amorphous Ga2O3, O atom (bonded to 3 Ga; 3.11 Å from the defect) at interstitial H (charge +1; as a hydroxyl; nearest metals Ga at 2.3 Å, Ga at 2.3 Å, Ga at 2.5 Å, Ga at 2.5 Å and Ga at 3.1 Å) | r²SCAN (remark: such values missed their lab check; a learned potential made the glass) | C_Q(¹⁷O): 6.45 MHz | asymmetry parameter η of the electric field gradient tensor: 0.42
amorphous In-Ga-Zn-O (In:Ga:Zn = 1:4:1), O atom (bonded to 2 In and 2 Ga; 2.97 Å from the defect) at an O vacancy (charge +2; the missing O was bonded to 1 In, 2 Ga and 1 Zn; nearest metals In at 2.4 Å, Ga at 2.5 Å, Zn at 2.7 Å, Ga at 2.8 Å and Zn at 3.2 Å) | LAK on r²SCAN geometries (remark: such values missed their lab check; a learned potential made the glass; includes a lasting rearrangement of the glass) | C_Q(¹⁷O): 1.29 MHz
amorphous In-Ga-Zn-O (In:Ga:Zn = 4:1:1), O atom (bonded to 2 In and 1 Zn; 3.12 Å from the defect) at interstitial H (charge +1; as a hydroxyl; nearest metals Ga at 2.6 Å, In at 2.6 Å, In at 2.8 Å, In at 3.0 Å and In at 3.3 Å) | HSE06 on r²SCAN geometries (remark: such values missed their lab check; a learned potential made the glass; the structure isn't a minimum in HSE06; includes a lasting rearrangement of the glass) | C_Q(¹⁷O): 4.63 MHz
amorphous Ga-Zn-O with Ga:Zn = 1:2, O atom (bonded to 1 Ga and 2 Zn at 1.85 to 1.91 Å), undefected host, quenched structure no. 4 | LAK on r²SCAN geometries (remark: such values missed their lab check; a learned potential made the glass) | C_Q(¹⁷O): 4.56 MHz
amorphous In-Ga-O with In:Ga = 1:1, O atom (bonded to 2 In and 1 Ga; 3.67 Å from the defect) at interstitial H (charge -1; as a hydroxyl; nearest metals Ga at 2.4 Å, In at 2.7 Å, In at 2.8 Å, Ga at 3.0 Å and Ga at 3.1 Å) | HSE06 on r²SCAN geometries (remark: such values missed their lab check; a learned potential made the glass; it may ionize in a larger cell; metals trap two of the electrons, and in HSE06 such forms are almost never as stable as charge +1) | C_Q(¹⁷O): 4.31 MHz
amorphous In-Ga-O with In:Ga = 2:1, O atom (bonded to 3 In and 1 Ga; 3.17 Å from the defect) at interstitial H (charge +1; as a hydroxyl; nearest metals In at 2.6 Å, Ga at 2.6 Å, In at 2.7 Å, In at 2.8 Å and In at 3.5 Å) | r²SCAN (remark: such values missed their lab check; a learned potential made the glass; the sign means little, as η is near 1) | C_Q(¹⁷O): 2.06 MHz | asymmetry parameter η of the electric field gradient tensor: 0.97
amorphous In-Ga-Zn-O (In:Ga:Zn = 3:2:1), O atom (bonded to 1 In, 1 Ga and 2 Zn; to 1 Ga and 2 Zn without the defect; 3.76 Å from the defect) at an O vacancy holding one H (charge -1; as H on metal; the missing O was bonded to 1 In, 1 Ga and 2 Zn; nearest metals Ga at 1.8 Å, Zn at 1.8 Å, In at 2.4 Å, Zn at 2.4 Å and Ga at 2.6 Å) | r²SCAN (remark: such values missed their lab check; a learned potential made the glass; it may ionize in a larger cell; metals trap two of the electrons, and in HSE06 such forms are almost never as stable as charge +1) | C_Q(¹⁷O): 4.03 MHz | asymmetry parameter η of the electric field gradient tensor: 0.68
amorphous In-Ga-Zn-O (In:Ga:Zn = 2:1:3), O atom (bonded to 1 In and 2 Zn; to 1 In and 3 Zn without the defect; 2.70 Å from the defect) at interstitial H (charge -1; as H on metal; nearest metals Zn at 1.6 Å, Zn at 1.7 Å, Zn at 2.8 Å, Zn at 2.8 Å and Ga at 3.0 Å) | LAK on r²SCAN geometries (remark: such values missed their lab check; a learned potential made the glass; usually not the lowest form at this charge) | C_Q(¹⁷O): 3.69 MHz
amorphous In-Zn oxide (In:Zn = 1:5), O atom (bonded to 1 In and 3 Zn at 1.94 to 2.33 Å), defect-free, quenched sample 6 | LAK on r²SCAN geometries (remark: such values missed their lab check; a learned potential made the glass) | C_Q(¹⁷O): -2.27 MHz
amorphous In-Ga-Zn-O (In:Ga:Zn = 3:1:1), O atom (bonded to 3 In and 1 Zn; 2.95 Å from the defect) at an O vacancy holding one H (charge -1; as H on metal; the missing O was bonded to 2 In, 1 Ga and 1 Zn; nearest metals Zn at 2.0 Å, Ga at 2.1 Å, In at 2.3 Å, In at 2.5 Å and In at 3.2 Å) | HSE06 on r²SCAN geometries (remark: such values missed their lab check; a learned potential made the glass; it may ionize in a larger cell; metals trap two of the electrons, and in HSE06 such forms are almost never as stable as charge +1; the sign means little, as η is near 1) | C_Q(¹⁷O): -2.16 MHz
amorphous In-Ga-O with In:Ga = 1:5, O atom (bonded to 3 Ga; 3.51 Å from the defect) at an O vacancy (charge 0; the missing O was bonded to 1 In and 2 Ga; nearest metals Ga at 1.4 Å, In at 1.7 Å, Ga at 2.6 Å, Ga at 3.5 Å and Ga at 3.5 Å) | HSE06 on r²SCAN geometries (remark: such values missed their lab check; a learned potential made the glass; includes a lasting rearrangement of the glass) | C_Q(¹⁷O): 5.58 MHz
amorphous In-Ga-Zn-O (In:Ga:Zn = 2:1:2), O atom (bonded to 3 In and 1 Zn; 2.62 Å from the defect) at an O vacancy holding one H (charge -1; as H on metal; the missing O was bonded to 3 In and 1 Zn; nearest metals In at 1.8 Å, In at 2.2 Å, Zn at 2.2 Å, In at 2.3 Å and Zn at 3.7 Å) | HSE06 on r²SCAN geometries (remark: such values missed their lab check; a learned potential made the glass; it may ionize in a larger cell; metals trap two of the electrons, and in HSE06 such forms are almost never as stable as charge +1) | C_Q(¹⁷O): -2.14 MHz
amorphous Ga-Zn-O with Ga:Zn = 1:5, O atom (bonded to 1 Ga and 2 Zn; 2.69 Å from the defect) at an O vacancy (charge +2; the missing O was bonded to 2 Ga and 1 Zn; nearest metals Ga at 1.9 Å, Zn at 2.2 Å, Zn at 3.3 Å, Zn at 3.5 Å and Zn at 3.5 Å) | LAK on r²SCAN geometries (remark: such values missed their lab check; a learned potential made the glass; includes a lasting rearrangement of the glass) | C_Q(¹⁷O): 5.02 MHz
amorphous In-Ga-Zn-O (In:Ga:Zn = 5:1:3), O atom (bonded to 2 In and 2 Zn; 3.09 Å from the defect) at an O vacancy holding one H (charge -1; as H on metal; the missing O was bonded to 1 In, 1 Ga and 1 Zn; nearest metals Zn at 1.5 Å, In at 2.1 Å, Ga at 2.5 Å, Zn at 3.3 Å and Zn at 3.4 Å) | r²SCAN (remark: such values missed their lab check; a learned potential made the glass; it may ionize in a larger cell; metals trap two of the electrons, and in HSE06 such forms are almost never as stable as charge +1) | C_Q(¹⁷O): -0.81 MHz | asymmetry parameter η of the electric field gradient tensor: 0.69
amorphous In-Ga-Zn-O (In:Ga:Zn = 4:2:3), O atom (bonded to 3 In and 1 Ga; 3.36 Å from the defect) at an O vacancy holding one H (charge -1; as H on metal; the missing O was bonded to 2 In and 2 Zn; nearest metals In at 1.7 Å, In at 2.1 Å, Zn at 2.3 Å, Zn at 2.3 Å and In at 3.2 Å) | r²SCAN (remark: such values missed their lab check; a learned potential made the glass; metals trap two of the electrons, and in HSE06 such forms are almost never as stable as charge +1) | C_Q(¹⁷O): 2.27 MHz | asymmetry parameter η of the electric field gradient tensor: 0.47
amorphous In-Ga-Zn oxide (In:Ga:Zn = 1:3:6), O atom (bonded to 1 In and 3 Zn; 2.82 Å from the defect) at an O vacancy holding one H (charge +1; as H on metal; the missing O was bonded to 1 Ga and 3 Zn; nearest metals Zn at 1.6 Å, Ga at 2.3 Å, Zn at 2.5 Å, Ga at 3.0 Å and Zn at 3.2 Å) | r²SCAN (remark: such values missed their lab check; a learned potential made the glass) | C_Q(¹⁷O): -2.47 MHz | asymmetry parameter η of the electric field gradient tensor: 0.55
amorphous Ga-Zn oxide (Ga:Zn = 5:1), O atom (bonded to 3 Ga; 3.42 Å from the defect) at an O vacancy holding one H (charge -1; as H on metal; the missing O was bonded to 3 Ga and 1 Zn; nearest metals Ga at 1.6 Å, Ga at 1.7 Å, Ga at 2.3 Å, Zn at 2.6 Å and Ga at 3.4 Å) | HSE06 on r²SCAN geometries (remark: such values missed their lab check; a learned potential made the glass; metals trap two of the electrons) | C_Q(¹⁷O): 5.23 MHz
amorphous In-Zn oxide (In:Zn = 1:3), O atom (bonded to 2 In and 2 Zn; 3.33 Å from the defect) at interstitial H (charge +1; as a hydroxyl; nearest metals Zn at 2.3 Å, Zn at 2.5 Å, Zn at 2.5 Å, Zn at 2.5 Å and In at 2.6 Å) | LAK on r²SCAN geometries (remark: such values missed their lab check; a learned potential made the glass) | C_Q(¹⁷O): 1.08 MHz
amorphous In-Zn-O with In:Zn = 1:2, O atom (bonded to 4 Zn at 1.92 to 2.02 Å), undefected host, quenched structure no. 6 | r²SCAN with semicore states (remark: such values missed their lab check; a learned potential made the glass) | C_Q(¹⁷O): -3.81 MHz
amorphous In-Zn-O with In:Zn = 2:1, O atom (neighbours Zn at 1.90 Å (which has 4 O), Zn at 2.08 Å (4 O), In at 2.17 Å (5 O), In at 2.47 Å (5 O); 2.8 Å from the defect) at interstitial H (charge -1; as H on metal; nearest metals In at 1.9 Å, In at 2.0 Å, Zn at 2.9 Å, In at 3.1 Å and In at 3.1 Å) | LAK on r²SCAN geometries (remark: such values missed their lab check; a learned potential made the glass; usually not the lowest form at this charge) | C_Q(¹⁷O): 2.53 MHz | asymmetry parameter η of the electric field gradient tensor: 0.43
amorphous Ga-Zn oxide (Ga:Zn = 1:1), O atom (bonded to 2 Ga and 1 Zn at 1.82 to 1.93 Å), defect-free, quenched sample 4 | LAK on r²SCAN geometries (remark: such values missed their lab check; a learned potential made the glass) | C_Q(¹⁷O): 5.28 MHz
amorphous In-Ga-Zn-O (In:Ga:Zn = 5:1:6), O atom (neighbours Zn at 1.89 Å (which has 4 O), Ga at 1.95 Å (5 O), In at 2.14 Å (5 O); 2.35 Å from the defect) at interstitial H (charge -1; as H on metal; nearest metals Zn at 1.6 Å, In at 2.0 Å, Zn at 2.4 Å, Zn at 2.6 Å and Zn at 3.2 Å) | r²SCAN (remark: such values missed their lab check; a learned potential made the glass; usually not the lowest form at this charge; includes a lasting rearrangement of the glass) | C_Q(¹⁷O): 4.01 MHz | asymmetry parameter η of the electric field gradient tensor: 0.64
amorphous In-Ga-Zn oxide (In:Ga:Zn = 1:1:4), O atom (bonded to 1 In, 1 Ga and 1 Zn; 3.29 Å from the defect) at an O vacancy (charge 0; the missing O was bonded to 3 Zn; nearest metals Zn at 1.6 Å, Zn at 1.7 Å, Zn at 2.1 Å, Zn at 3.0 Å and Zn at 3.0 Å) | HSE06 on r²SCAN geometries (remark: such values missed their lab check; a learned potential made the glass) | C_Q(¹⁷O): 4.88 MHz
amorphous In-Zn oxide (In:Zn = 5:1), O atom (bonded to 3 In and 1 Zn at 2.06 to 2.23 Å), defect-free, quenched sample 6 | r²SCAN with semicore states (remark: such values missed their lab check; a learned potential made the glass) | C_Q(¹⁷O): 2.49 MHz